compound	system	functional	remark	vacuum-level shift ΔE_vac from the unmodified surface, with the slab-interior potential as reference [eV]
4H-SiC(0001), with one H on each top Si atom, after adsorbing 24.4 O per nm²	0.98 nm² cell	HSE06//r2SCAN+rVV10	a rebuilt layer, which a real surface needn't reach; on the hexagonally stacked one of this polytype's two terraces; r2SCAN+rVV10 missed its lab check on level shifts	-0.40
Si0.5Ge0.5(100)-(2×1), with one H on each dimer atom, after replacing 3.3 H per nm² by F	1.23 nm² cell	RPBE//r2SCAN+rVV10	one random arrangement of the alloy; r2SCAN+rVV10 missed its lab check on level shifts	0.66